First-principles data

1. melt-quenched amorphous InGaZnO₄ (quench rate 270 K/ps), O atom (bonded to 2 In, 1 Ga and 1 Zn; 3.25 Å from the defect) at an O vacancy (charge 0; the missing O was bonded to 1 In, 2 Ga and 1 Zn; nearest metals In at 1.2 Å, Ga at 1.7 Å, Ga at 2.3 Å, Zn at 2.6 Å and In at 3.6 Å): HSE06 on r²SCAN geometries (remark: such values missed their lab check; a learned potential made the glass) ¹⁷O quadrupole coupling C_Q (eQV_zz/h) 2.28 MHz